Computed values

## clean monoclinic HfO2(-111) surface, surface Hf atom (bonded to 6 O and H, and to C of the adsorbate; 1.5 Å below the adsorbate-free surface's top heavy atom) beside intact adsorbed Hf(NEtMe)4, coverage 0.76 per nm²
r2SCAN ΔSCF on r2SCAN+rVV10 geometries results
remark: its lab check passed, but had no case like this; less sure for a transition metal in a compound
core-level Hf 4f7/2 binding-energy shift (relative to the substrate's own line): -0.03 eV
initial-state part of the Hf 4f7/2 shift (relative to the substrate's own line): 0.00 eV
final-state (screening) part of the Hf 4f7/2 shift (relative to the substrate's own line): -0.03 eV